{"compound": "gas-phase ligand exchange MoH2(EtCp)2 + SiH2Cl2 → MoH(EtCp)2Cl + SiH3Cl", "method": "ωB97X-D3(BJ)", "bond length r(Mo–H) (reactant 1, reacting bond) [Å]": 1.67, "Mayer bond order of the first reactant's reacting molybdenum–hydrogen bond": 0.84, "Hirshfeld stockholder charge of the first reactant's molybdenum atom [e]": 0.35, "reacting Si-Cl bond distance in reactant 2 [Å]": 2.04, "second-reactant Mayer bond order for the Si–Cl bond that undergoes reaction": 1.18, "q_Hirshfeld(Si) in reactant 2 [e]": 0.35}